Calculated properties

When the reaction C5HF6O2* + H2 → Hhfac + H* at a full inhibitor layer of hexafluoroacetylacetone (enol) (bound by Hhfac + OH* → C5HO2F6* + H2O; 2.7 per nm²) on amorphous Al2O3 with 7.2 OH per nm² (1.11 nm² cell, gas at 10 Pa) is calculated with transition-state theory on optB88-vdW//r2SCAN+rVV10 (remark: r2SCAN+rVV10 missed its lab check on layers' densities and losses; one patch of a glass that a learned potential made; the slab has a lower form), the log10 of the reverse rate constant in s⁻¹ (250 °C) is 12.4, the Arrhenius activation energy of desorption of the gaseous product (250 °C) is 0.68 eV, the log10 of the rate constant of desorption of the gaseous product in s⁻¹ (250 °C) is 11.4 and the log10 of the reaction probability per collision (250 °C) is -21.1.

When the reaction Ru(chd)(CO)3 → Ru(chd)(CO)2* + CO (Ru(chd)(CO)3 = tricarbonyl(1,3-cyclohexadiene)ruthenium) at a full inhibitor layer of (dimethylamino)trimethylsilane (bound by SiMe3(NMe2) + H* → SiC3H9* + C2H7N; 2.8 per nm²), less one molecule per cell, on amorphous SiO2 with 4.1 OH per nm² (1.45 nm² cell, gas at 10 Pa) is calculated with transition-state theory on r2SCAN+rVV10 (remark: not checked against measurements; a product has no bond to the surface, and might desorb; one patch of a glass that a learned potential made; the slab has a lower form; with estimated vibrations), the log10 of the reverse rate constant in s⁻¹ (250 °C) is 11.2, the Arrhenius activation energy of desorption of the gaseous product (250 °C) is 0.19 eV, the log10 of the prefactor of desorption of the gaseous product in s⁻¹ (250 °C) is 13.5 and the log10 of the rate constant of desorption of the gaseous product in s⁻¹ (250 °C) is 11.6.

We ran transition-state theory on optB88-vdW//r2SCAN+rVV10 on the reaction Hf(OiPr)4 → C12H27HfO4* + H* (by C-H scission; Hf(OiPr)4 = tetraisopropoxohafnium) at a full inhibitor layer of butanethiol (bound by BuSH → C4H9* + S* + ½ H2; 2.7 per nm²) on clean W(110) surface (in-plane cell area 1.48 nm², pressure of the gas 10 Pa) (remark: not checked against measurements; an unconfirmed saddle; with estimated vibrations) and found that its log10 of the reverse rate constant in s⁻¹ (250 °C) is 1.8 and its log10 of the reaction probability per collision (250 °C) is -9.6.

When the reaction [C2H4S]H* + RuO4 → [C2H4S]ORuO2(OH)* at a full inhibitor layer of ethanethiol (bound by EtSH → C2H5S* + ½ H2; 6.1 per nm²) on clean Cu(111) surface (in-plane cell area 1.48 nm², pressure of the gas 10 Pa) is calculated with transition-state theory on r2SCAN+rVV10 (remark: not checked against measurements; a product has no bond to the surface, and might desorb; each molecule is taken to wait as the bound ion; other bonds change too; with estimated vibrations), the log10 of the reverse rate constant in s⁻¹ (250 °C) is -5.1.

When the reaction Mo(NtBu)2(NMe2)2 → Mo(NtBu)2(NMe2)* + NMe2* (Mo(NtBu)2(NMe2)2 = bis(tert-butylimido)bis(dimethylamido)molybdenum) at a full inhibitor layer of 3-hexyne (bound by hexyne → C6H9* + ½ H2; 2.8 per nm²), less one molecule per cell, on clean (100) surface of TiN (in-plane cell area 1.78 nm², pressure of the gas 10 Pa) is calculated with transition-state theory on r2SCAN+rVV10 (remark: not checked against measurements; a product has no bond to the surface, and might desorb; from a constrained structure, not a true saddle; with estimated vibrations), the log10 of the reverse rate constant in s⁻¹ (250 °C) is 4.0.

When the reaction HfCl4 → HfCl3* + Cl* at a full inhibitor layer of butylphosphonic acid (bound by BuPO3H2 → PC4H10O3* + ½ H2; 5.9 per nm²) on bare Mo(110) (1.54 nm² cell, gas at 10 Pa) is calculated with transition-state theory on optB88-vdW//r2SCAN+rVV10 (remark: not checked against measurements; a higher saddle may lie on the way; a product has no bond to the surface, and might desorb; an inhibitor lifts off the surface, over an unknown barrier; from a constrained structure, not a true saddle; includes a rearrangement of the surface; the inhibitors move aside, over an unknown barrier; the top may be a constrained point on the way into the layer; with estimated vibrations), the log10 of the reverse rate constant in s⁻¹ (250 °C) is -0.4.

We ran transition-state theory on optB88-vdW//r2SCAN+rVV10 on the reaction Ru(dmpd)2 → C14H21Ru* + H* (by C-H scission; Ru(dmpd)2 = bis(2,4-dimethylpentadienyl)ruthenium) at a full inhibitor layer of butanethiol (bound by BuSH → C4H9S* + ½ H2; 5.7 per nm²), less one molecule per cell, on clean Ru(0001) surface (in-plane cell area 1.57 nm², pressure of the gas 10 Pa) (remark: not checked against measurements; a product has no bond to the surface, and might desorb; an unconfirmed saddle; with estimated vibrations) and found that its log10 of the reverse rate constant in s⁻¹ (250 °C) is -4.7.

When the reaction [C2H5O]* + MoO2Cl2 → Cl* + [C2H5O]MoO2Cl at a full inhibitor layer of ethanol (bound by EtOH + OH* → C2H5O* + H2O; 5.9 per nm²) on amorphous HfO2 with 6.7 OH per nm² (1.19 nm² cell, gas at 10 Pa) is calculated with transition-state theory on HSE06-D3(BJ)//r2SCAN+rVV10 (remark: not checked against measurements; from a constrained structure, not a true saddle; in the adsorbed product the ligand only bridges to the surface; one patch of a glass that a learned potential made; the constraint may raise the top; with estimated vibrations), the log10 of the reverse rate constant in s⁻¹ (400 °C) is 11.9.